compound, space group, case, functional, remark, result
NbPS, Immm, "(001) surface, 12.0 Å film", GGA-PBE, -, work function 5.07 eV
SnSSe, P3m1, "2D form, 3 layers thick", HSE06@PBE, doubtful, ionization potential 6.36 eV